monoclinic SrBi₂O₄ (C2/m), Ca on the Sr site (Ca_{Sr}), 1/4 substitution | HSE06+D3(BJ) (remark: doubtful: it includes the strain energy of another functional's geometry) | substitution energy: 0.09 eV
AlGa3P2As2 (P-1) | PET-OMAD-S (machine-learned potential) | energy of mixing from Ga2PAs and Al2PAs in the P21/m structure: -5.222 meV/atom
tetragonal AlHfNbO₆ (P4₂nm), (100) face, 7.0 Å slab | r²SCAN | calculated band gap: 2.83 eV
tetragonal Sc₄SiTe₃ (I4/mmm), (100) face, 14.2 Å slab | GGA-PBEsol | surface energy: 0.52 J/m²